First-principles data

- Co21B6Sb2 in Fm-3m: r2SCAN energy of the lowest plasmon mode 21.46 eV, quasi-static Q_LSPR (−ε1/ε2) at 633 nm 0.05
- monoclinic BaO6P2 in P21/c, temperature: 300 K: r2SCAN median phonon MFP for thermal transport 5.8 nm, median lifetime of heat-carrying phonons 3.1 ps
- monoclinic Ge3S4Sr in Pm: r2SCAN 1D u_rms(Sr) at 298 K 0.102 Å, 1D u_rms(Ge) at 298 K 0.117 Å, 1D u_rms(S) at 298 K 0.111 Å
- tetragonal Fe2Nb8PdSb4 in I-42m: r2SCAN (remark: With all its spins parallel, the crystal lies 13 meV per spin above this order in r2SCAN, which is far less than in the model. So its spins don't follow the model, and none of these values can be relied on) AFM ordering temperature (TN) 283 K, molecular-field ordering temperature 354 K, Weiss temperature θW -181 K, magnon bandwidth 91 meV, largest spin-wave velocity 38 km s⁻¹
- monoclinic Bi2O11Te4 in P21/c, p-type carriers: HSE06 (remark: The holes are so heavy that they may hop rather than move in bands, which the calculation assumes) thermoelectric power (TEP) at 600 K with doping of 1e+18 per cubic centimetre 742 μV/K, thermoelectric power (TEP) at 600 K with doping of 1e+19 per cubic centimetre 543 μV/K, thermoelectric power (TEP) at 600 K with doping of 1e+20 per cubic centimetre 345 μV/K, thermoelectric power (TEP) at 600 K with doping of 1e+21 per cubic centimetre 150 μV/K
- interface between Al0.7Ta0.3O1.54N0.17 and 4H-SiC: r2SCAN (remark: a learned potential made the glass) density ρ of the insulating film 4.768 g/cm^3, gate dielectric optical permittivity ε_opt 3.264
- amorphous Fe60B32Ta8: r2SCAN (remark: a learned potential made the glass; the density missed its lab check) mean coordination by solid-angle shells 11.735, mean bond length by solid-angle shells 2.428 Å
- tetragonal AuInPt2 in I4/mmm: r2SCAN Vzz(Pt) 12.7 ×10²¹ V/m², η of the EFG at Pt 0.00, Vzz(Au) -11.8 ×10²¹ V/m², η of the EFG at Au 0.00, Au quadrupolar coupling constant CQ (absolute value) 156 MHz, highest nuclear quadrupole resonance frequency of gold 77.8 MHz
- Sr2MnN3 in P-1: r2SCAN AFM ordering temperature (TN) 48 K
- rhombohedral Cr3MnTe8 in R-3m: r2SCAN + SOC manganese orbital moment m_orb for the [−0.02 0.02 1] spin direction 0.062 Bohr magnetons, chromium orbital moment m_orb for the [−0.02 0.02 1] spin direction 0.007 Bohr magnetons, manganese orbital moment m_orb for the [1 −1 0.01] spin direction 0.065 Bohr magnetons, chromium orbital moment m_orb for the [1 −1 0.01] spin direction 0.013 Bohr magnetons
- tetragonal NiPt6V in P4/mmm: r2SCAN + SOC MAE per unit volume 1.85 MJ/m³, magnetic anisotropy ΔE 0.67 meV per magnetic atom
- trigonal BiF6KRb in P-31c: r2SCAN formation enthalpy -2.6 eV per atom
- amorphous Fe90Ta10: r2SCAN (remark: a learned potential made the glass) Young's modulus 119.493 GPa
- cubic Ba7La in Fm-3m: r2SCAN single-crystal elastic constant C11 9.8 GPa, single-crystal elastic constant C12 9.3 GPa, single-crystal elastic constant C44 9.8 GPa
- monoclinic Se4TiV2 in C2/m: r2SCAN + SOC vanadium orbital moment m_orb for the [0.64 0 1] spin direction -0.019 Bohr magnetons
- BaCuBi in P63/mmc, holes: r2SCAN + SOC (remark: The undoped crystal's own electrons and holes change the coefficient by 10 μV/K or more up to 10²⁰ per cm³ at 300 K, up to 10²⁰ at 600 K and up to 10²⁰ at 900 K, and the second set's often at heavier doping and lower temperature too. Those values, of which some even have their sign reversed, hang on the overlap, and on giving electrons and holes the same relaxation time. r2SCAN can close a real gap) thermoelectric power (TEP) at 900 K with doping of 1e+19 per cubic centimetre -17 μV/K, thermoelectric power (TEP) at 900 K with doping of 1e+20 per cubic centimetre 12 μV/K
- PdSn4 on top of zinc oxide (000-1): r2SCAN interfacial energy per unit area (γ_int) 0.84 J/m2
- tetragonal AgAl2CuSe4 in I-42m: r2SCAN (remark: signs depend on the cell's orientation) electronic contribution to the electro-optic coefficient r63 -0.42 pm/V, electronic contribution to the electro-optic coefficient r41 -0.40 pm/V
- trigonal AuLaSb in P3m1, Au-197 Mossbauer data: r2SCAN+rVV10 quadrupole splitting (QS) at the Au site 0.96 mm/s, Vzz(Au) 9.04 ×10²¹ V/m², η of the EFG at Au 0.00
- BaRh2Si9 in C2/c: HSE06 + SOC intrinsic thermopower at 600 K with a scattering rate proportional to the density of states 9 μV/K
- Pb2ZrTiO6 in P4mm, Nb on Ti's site, in the growth that favours it most: r2SCAN with HSE06 band edges (remark: further charges may be stable) defect formation energy of the +1 charge state for EF at the valence band edge -2.12 eV
- rhombohedral InO6RhSr3 in R-3c, iron substituting for rhodium, growth conditions giving the lowest defect formation energy: r2SCAN with HSE06 band edges defect formation energy of the -1 charge state for EF at the valence band edge 3.11 eV
- Pd2Pt5Al in Pbam: r2SCAN η of the EFG at Pd 0.51
- tetragonal Mn2N6Y3 in I4/mmm: r2SCAN + SOC orbital moment per Mn atom (M ∥ c) -0.011 Bohr magnetons, Mn orbital magnetic moment (spin quantization axis along a) -0.009 Bohr magnetons
- Sc3IrAg in Cmcm: r2SCAN Vzz(Ir) -5.39 ×10²¹ V/m², η of the EFG at Ir 0.06, Ir quadrupolar coupling constant CQ (absolute value) 106 MHz, highest nuclear quadrupole resonance frequency of iridium 53.2 MHz
- Sr2Ni in C2/m: r2SCAN+rVV10 electronic DOS g(EF) 0.45 per eV per atom, unrenormalised electronic heat capacity coefficient 3.18 mJ/(mol K²)
- In0.375Al0.5625Ga0.0625N/In0.375Al0.1875Ga0.4375N, pseudomorphic on ZnO(0001): HSE06 + SOC (remark: the electron barrier from the first layer into the second missed its lab check) conduction band discontinuity ΔEc (positive if higher in In0.375Al0.1875Ga0.4375N) -0.348 eV
- monoclinic CuO: PBE0 (remark: in its own antiferromagnetic order) magnetic moment 0.0 Bohr magnetons per atom
- tetragonal AuCoNb2 in P4/mmm: r2SCAN + SOC MAE per unit volume 0.67 MJ/m³, magnetic anisotropy ΔE 0.26 meV per magnetic atom
- tetragonal AuSnV2 in I4/mmm: r2SCAN + SOC MAE per unit volume 0.30 MJ/m³, magnetic anisotropy ΔE 0.063 meV per magnetic atom
- Ti2AuC in Cmcm, 197Au Mössbauer spectrum: r2SCAN quadrupole splitting (QS) at the Au site 2.00 mm/s, Vzz(Au) 18.9 ×10²¹ V/m², η of the EFG at Au 0.02
- orthorhombic BaN2Ta in Cmce: r2SCAN shifted to the HSE06 gap direct-transition absorption coefficient α(589 nm) 22 per μm